DFT results

We ran PBEsol on Si: silicon with 1 B and 1 F added, and 3 Si removed, in charge state −1, structure a322f1 and found that its energy from the start is -0.13 eV.